Computed values

## AgScW2O8 (P2/c)
r²SCAN results
density ρ: 7.38 g/cc
energy relative to competing phases: 23 meV/atom
E_coh per atom: 6.18 eV atom⁻¹

## AgGaS4Zn2 (No. 121)
r²SCAN results
density ρ: 4.42 g/cc
energy relative to competing phases: 10 meV/atom
E_coh per atom: 3.34 eV atom⁻¹

## Mg4S6Si (No. 9)
r²SCAN results
density ρ: 2.22 g/cc
energy relative to competing phases: 44 meV/atom
E_coh per atom: 4.07 eV atom⁻¹

## Al2BaSi2 (No. 62)
r²SCAN results
density ρ: 3.51 g/cc
energy relative to competing phases: -88 meV/atom
E_coh per atom: 4.08 eV atom⁻¹
total density of states (TDOS) at E_F: 0.07 per eV per atom

## O15Sr3Ta5 (No. 127)
HSE results
density ρ: 7.64 g/cc
energy relative to competing phases: 43 meV/atom

## La2Ru12P7 (P-6)
r²SCAN results
density ρ: 9.24 g/cc
energy relative to competing phases: -35 meV/atom
E_coh per atom: 5.89 eV atom⁻¹
total density of states (TDOS) at E_F: 0.43 per eV per atom

## MoRu3 (No. 187)
revTPSS results
density ρ: 11.94 g/cc
total density of states (TDOS) at E_F: 0.99 per eV per atom

## TlMo3Se3 (P63/m)
r²SCAN results
density ρ: 7.45 g/cc
energy relative to competing phases: -62 meV/atom
E_coh per atom: 4.38 eV atom⁻¹

## MgPt15 (No. 229), no spin
r²SCAN results
density ρ: 20.07 g/cc
E_coh per atom: 5.56 eV atom⁻¹
total density of states (TDOS) at E_F: 1.576 per eV per atom

## weberite-type La3NbO7 (No. 62)
r²SCAN results
density ρ: 6.20 g/cc
energy relative to competing phases: -36 meV/atom
E_coh per atom: 7.04 eV atom⁻¹

## Ca2HfO4 (No. 55)
r2SCAN+rVV10 results
density ρ: 5.90 g/cc
energy relative to competing phases: 4 meV/atom
E_coh per atom: 6.80 eV atom⁻¹

## In7P8PdS8Zn8 (No. 160)
B3LYP results
density ρ: 4.26 g/cc
energy relative to competing phases: 127 meV/atom

## OSn3Zr5 (No. 193)
r²SCAN results
density ρ: 7.74 g/cc
energy relative to competing phases: 13 meV/atom
E_coh per atom: 5.71 eV atom⁻¹
total density of states (TDOS) at E_F: 0.55 per eV per atom

## A15 Cr3Ge
GGA-PBEsol results
density ρ: 8.18 g/cc
energy relative to competing phases: -145 meV/atom
total density of states (TDOS) at E_F: 0.75 per eV per atom
measured: density 7.68 g/cm³ (cubic, theoretical)

## 2H-tantalum diselenide
optB86b-vdW results
density ρ: 8.43 g/cc
energy relative to competing phases: 5 meV/atom
total density of states (TDOS) at E_F: 0.93 per eV per atom
measured: density 8.669 g/cm³ (2H)

## BiTeZr3 (No. 11)
r2SCAN+rVV10 results
density ρ: 8.25 g/cc
energy relative to competing phases: 20 meV/atom
E_coh per atom: 5.28 eV atom⁻¹
total density of states (TDOS) at E_F: 0.57 per eV per atom

## CN4Si2 (No. 41)
r2SCAN+rVV10 results
density ρ: 2.25 g/cc
energy relative to competing phases: 101 meV/atom
E_coh per atom: 6.02 eV atom⁻¹

## As32Be16Ge15Sn (No. 81)
r2SCANh results
density ρ: 4.91 g/cc
energy relative to competing phases: 2 meV/atom

## magnesium indium telluride (No. 82)
r2SCAN+rVV10 results
density ρ: 5.15 g/cc
E_coh per atom: 3.05 eV atom⁻¹
measured: MgIn2Te4 (β-Cu2HgI4 type, I-42m): density 5.39 g/cm³

## Cu2Ga2TeSe3 (C2)
r²SCAN results
density ρ: 5.67 g/cc
energy relative to competing phases: 14 meV/atom
E_coh per atom: 3.42 eV atom⁻¹

## MgZnO2 (P3m1)
r²SCAN results
density ρ: 4.28 g/cc
energy relative to competing phases: 54 meV/atom
E_coh per atom: 4.46 eV atom⁻¹

## Hf3N2Sc (No. 194)
r²SCAN results
density ρ: 10.84 g/cc
energy relative to competing phases: 159 meV/atom
E_coh per atom: 6.73 eV atom⁻¹
total density of states (TDOS) at E_F: 0.41 per eV per atom

## Ba2Fe6O11 (Pnnm)
r²SCAN results
density ρ: 4.94 g/cc
energy relative to competing phases: 16 meV/atom
E_coh per atom: 5.37 eV atom⁻¹

## BiOS (No. 139)
r²SCAN results
density ρ: 7.53 g/cc
energy relative to competing phases: 86 meV/atom
E_coh per atom: 3.56 eV atom⁻¹